When SbO2(OH) in No. 2 is calculated with DFT-HSE06, the calculated band gap E_g is 3.66 eV. When ordered Sn0.1Si0.9 in No. 4 is calculated with DFT-HSE06, the calculated band gap E_g is 0.98 eV. We ran DFT-HSE06 on Li3Y7Ge2S8 in No. 2 and found that its calculated band gap E_g is 0.29 eV. We ran DFT-r2SCAN on VRu3 in No. 166 and found that its calculated band gap E_g is 0.00 eV.